HSbS2 (P-1), neutral S vacancy (next to 1 Sb), 32-atom cell
functional: r2SCAN+D3(BJ)
remark: doubtful: the result may have an error that comes from the set-up or the analysis
average nearest-neighbor outward relaxation at the defect site: -0.312 angstrom